First-principles data

* RhSi in #198, isolated 1.08 nm thick (111) slab, asymmetric slab of 16 atomic layers, Rh-terminated top surface cut 0.81 Å above the next Si layer: PBEsol + non-self-consistent spin-orbit coupling on rescaled r²SCAN geometries N(EF) 0.537 states/(eV atom)